DFT results

IrGe on Ga2AsP(001); r²SCAN; interfacial energy γ: 1.05 J/m2
Si/Ge0.1875Si0.8125 interface on a (110) Si substrate; HSE06 + SOC; ΔEc (Ge0.1875Si0.8125 relative to Si): 0.039 eV; ΔEv (Si relative to Ge0.1875Si0.8125): -0.207 eV; theoretical bandgap of Si: 1.123 eV; theoretical bandgap of Ge0.1875Si0.8125: 0.955 eV
R-3c AlF3(0001) on P-3m1 ZrS2(0001); r²SCAN+rVV10 with HSE06 band edges; ΔEv (AlF3 relative to ZrS2): -7.54 eV; ΔEc (AlF3 relative to ZrS2): 1.54 eV
I4/mcm Zr2Ni(101) on 4H SiC(11-20); r²SCAN+rVV10; shortest interatomic distance across the interface: 2.07 Å; interfacial dipole energy: -1.28 eV
Mo(100)–HfS2 monolayer interface; r²SCAN+rVV10 (remark: the sheet didn't stay whole); work per unit area to rigidly separate the interface: 2.725 J/m2; equilibrium interlayer distance deq: 1.596 Å; contact work function: 3.889 eV; vacuum level with the sheet relative to that without it: 1.197 eV
monolayer SnSe on As(0001); r²SCAN+rVV10 with HSE06 band edges (remark: this method failed a lab check: a barrier's change between two contacts, against spectra); barrier height ΦBn: 1.114 eV; barrier height ΦBp: 0.431 eV
FeGa3(001) [P42/mnm] with a ScAl3(100) [Pm-3m] overlayer; r²SCAN+rVV10; shortest interatomic distance across the interface: 2.59 Å; interfacial dipole energy: -0.75 eV
BaGeF6(01-12) [R-3m] with a LuS(100) [Fm-3m] overlayer; r²SCAN+rVV10; shortest interatomic distance across the interface: 2.26 Å; interfacial dipole energy: 0.18 eV
Bi2Se3(0001) [R-3m] with a Ni3P(110) [I-4] overlayer; r²SCAN+rVV10; shortest interatomic distance across the interface: 2.35 Å; interfacial dipole energy: 0.01 eV
Ag3In on top of Si(110); r²SCAN; interfacial energy γ: 0.87 J/m2
LaZn5(10-10) [P6/mmm]/AlAs(110) [F-43m] interface; r²SCAN+rVV10 with HSE06 band edges (remark: this method failed a lab check: a barrier's change between two metals on one substrate); barrier height ΦBn: 0.64 eV; barrier height ΦBp: 1.34 eV
BaPdS2(110) [Cmcm] with a WSi2(101) [I4/mmm] overlayer; r²SCAN+rVV10 (remark: this method failed a lab check: work of separation); work of interfacial separation: 0.73 J/m2
P63/mmc Ti2AlC(0001) on I4/mcm SrS2(100); r²SCAN+rVV10 (remark: this method failed a lab check: work of separation); work of interfacial separation: 1.70 J/m2
GaGeTe(0001) [R-3m] with a SrPd2(111) [Fd-3m] overlayer; r²SCAN+rVV10 (remark: this method failed a lab check: work of separation); work of interfacial separation: 0.99 J/m2
ZnS0.25Te0.75/CdS on CdS(001); HSE06 + SOC; ΔEc (CdS relative to ZnS0.25Te0.75): -1.006 eV; ΔEv (ZnS0.25Te0.75 relative to CdS): 1.297 eV; theoretical bandgap of ZnS0.25Te0.75: 1.818 eV; theoretical bandgap of CdS: 2.109 eV
NiSi on top of Si(111), with segregated Te; r²SCAN; interfacial energy γ: 1.27 J/m2
P4/mmm NbIr(110) on P-4m2 CdZnTe2(001) [zincblende (100)]; r²SCAN+rVV10; shortest interatomic distance across the interface: 2.54 Å; interfacial dipole energy: -0.06 eV
a-HfO2 with a Cr3Ru metal gate; r²SCAN (remark: a learned potential made the glass); vacuum work function of the electrode cleaved from the insulator: 4.162 eV; unrelaxed Wad: 2.801 J/m2
Mo3Si on diamond(110); r²SCAN with HSE06 band edges (remark: this method failed its lab check); barrier height ΦBn: 4.36 eV; barrier height ΦBp: 0.93 eV
a-ZrO2 with a crystalline Hf3MoC4 metal gate, interfacial oxygen 4.5 nm⁻²; r²SCAN (remark: a learned potential made the glass; this method failed its lab check); eWF: 3.531 eV
Ir(100) [Fm-3m] with a CaZrO3(100) [Pnma] overlayer; r²SCAN+rVV10 (remark: this method missed its lab check); out-of-plane optical permittivity ε∞,⊥ of the film: 4.32
Ni3Si on top of 4H-SiC(000-1); r²SCAN with HSE06 band edges (remark: this method failed its lab check); barrier height ΦBn: 1.26 eV; barrier height ΦBp: 1.88 eV
MgWO4(11-1) [P2/c] with a LaSb(100) [Fm-3m] overlayer; r²SCAN+rVV10; shortest interatomic distance across the interface: 2.31 Å; interfacial dipole energy: -0.46 eV
Pnma Co2Si(001) on P63/mmc Hf2S(0001); r²SCAN+rVV10; work of interfacial separation: 4.55 J/m2; shortest interatomic distance across the interface: 2.36 Å; Φ(Co2Si) − Φ(Hf2S): 0.29 eV